First-principles data

## MFM capacitor at V = 0 (film: Pca21 HfO₂ (001), both electrodes: TaN (111) with Ta termination), 8 cation planes thick, rock-salt TaN strained to fit the film, abrupt single-domain model, polarization counted from cubic fluorite, at the interface that the polarization points away from
r2SCAN+rVV10 results
remark: not checked against measurements; an electrode reconstructed
areal density of contacts from the film's Hf to the electrode's Ta: 25.5 per nm²
shortest length of contacts from the film's Hf to the electrode's Ta: 2.92 Å
mean length of contacts from the film's Hf to the electrode's Ta: 3.50 Å

## MFM capacitor at V = 0 (film: Pca21 Hf₀.₅Zr₀.₅O₂ (001), both electrodes: TaC (111) with Ta termination), 8 cation planes thick, ordered alloy, rock-salt TaC strained to fit the film, abrupt single-domain model, polarization counted from cubic fluorite, at the interface that the polarization points away from
r2SCAN+rVV10 results
remark: not checked against measurements
areal density of contacts from the film's Hf to the electrode's Ta: 12.6 per nm²
shortest length of contacts from the film's Hf to the electrode's Ta: 3.06 Å
mean length of contacts from the film's Hf to the electrode's Ta: 3.58 Å